Computed values

Formula & Case & Method & Shortest Cu–O_lig distance [Å] & Longest bond length from Cu to the ligand's O [Å] & Shortest Cu–OH2 bond length [Å] & Largest Cu–O$_w$ bond distance [Å] \\
\hline
[Cu(H$_3$SiO$_4$)$_2$(H$_2$O)$_4$] dissolved in water & octahedral, doublet, ligand bound by 2 O, protonated at O ×6; ligand, in any protonation state: silicate & B3LYP-D4/C-PCM with no outer waters & 1.920 & 1.926 & 2.096 & 2.568 \\